Calculated properties

## monoclinic Al1 In3 N6 Sc2 (space group #12), under +3.38% shear between [100] and [010]
PET-OMAD-S (machine-learned potential) results
elastic strain energy: 4.970 meV per atom
shear stress τ: 4.126 GPa

## tetragonal barium iron tantalate (Ba2FeTaO6) (space group #123)
DFT-LDA results
magnetization M: 0.36 μ_B/atom

## tetragonal Cu1 In1 Sn1 (space group #139)
GGA-PBE results
atomic volume: 22.0 Å^3/atom

## cubic Ba1 Hf1 O6 Sr1 Zr1 (space group #216)
MACE-MPA-0 (machine-learned potential) results
atomic volume: 14.8 Å^3/atom